Computed values

crystal & symmetry & case & theory & remark & result \\
\hline
ScSbSe & P4/nmm & +4.5% uniaxial strain along [001] & v2-sregTM & - & density of electronic states g(E) within roughly 0.2 eV on either side of the Fermi level 0.431 states/eV per atom \\
FeTe (iron telluride) & P6₃/mmc & on the lattice of PdTe & CHGNet 0.3.0 (machine-learned potential) & - & lowest zone-center optical phonon frequency (negative if imaginary) -104.8 cm^-1 \\
MgYZn4 & Immm & - & MACE-MPA-0 (machine-learned potential) & - & E_f -0.25 eV atom⁻¹ \\
TiTaIn₂ & P4/mmm & - & BLYP & doubtful & Fermi velocity averaged over the Fermi surface 3.678 10⁵ m/s \\